{"formula": "CoAuSn6", "sg": "R-3", "case": "Au-site Ag, 1 in 4", "xc": "HSE06", "density of states within about 0.4 eV of the Fermi energy [states/eV per atom]": 0.354}
{"formula": "YPd4P2", "sg": "C2/m", "case": "Pd-site Ag (site 2 of 2), 1 in 16", "xc": "HISS", "density of states within about 0.4 eV of the Fermi energy [states/eV per atom]": 0.281}
{"formula": "Ga4BP4Sb", "case": "(11-20)-cut slab, about 8 Å thick (on the ordered crystal's own axes), with As for the outermost P", "xc": "PBEsol", "mean nearest-neighbour distance [Å]": 2.274, "thickness between the outermost atoms [Å]": 7.087, "distance from a substituted site to the nearest host atom in the film [Å]": 2.400}
{"formula": "ordered Sn0.125Ge0.125Si0.75", "sg": "P3m1", "case": "Ge-site Al, 1 in 4", "xc": "r²SCAN+SOC", "remark": "doubtful: it includes the strain energy of another functional's geometry", "energy of substitution [eV]": 0.5}
{"formula": "Mg7PdC4", "sg": "Amm2", "case": "middle pair", "xc": "PET-OMat-S (machine-learned potential)", "E_int of the pair (< 0 for attraction) [eV]": -0.569}
{"formula": "KYIn2I6", "sg": "R3", "case": "neutral Y-on-In antisite (site 1 of 2), 30-atom cell", "xc": "r2SCAN", "theoretical largest spacing between adjacent energy levels near the Fermi level [eV]": 1.425, "theoretical E_LUMO − E_HOMO [eV]": 0.699}
{"formula": "La4PS3", "sg": "I4/mmm", "xc": "HSE06", "theoretical band gap E_g [eV]": 0.0}
{"formula": "NbBSe", "sg": "R-3m", "case": "neutral Se monovacancy, 24-atom cell", "xc": "SCAN+rVV10", "density of states within about 0.4 eV of the Fermi energy [states/eV per atom]": 0.240}